| Compound | Symmetry | Case | Theory | Calculated band gap [eV] |
|---|---|---|---|---|
| LaNiBi | F-43m | +3.6% shear strain between [001] and [110] | AM05 | 0.33 |
| orthorhombic Hf₂Ti₂CN₃ | #65 | - | r²SCAN+SOC | 0.00 |
| SrCu2Te2 | I4/mmm | - | PBEsol0 | 1.70 |
| orthorhombic MgAg₂SiS₄ | #31 | - | PBEsol | 1.59 |
| cubic Cs₂PbZnF₆ | #225 | with the lattice vectors of Rb₂PbZnF₆ | optB88-vdW | 4.33 |
| CsAuZnSe2 | Cmme | +3.38% shear strain between [001] and [100] | HSE12 | 3.05 |
| cubic PdSiTe | #216 | with the lattice vectors of PdGeTe | HISS+SOC | 0.00 |
| AgCu2PTe4 | I-42m | - | HSE06 | 0.72 |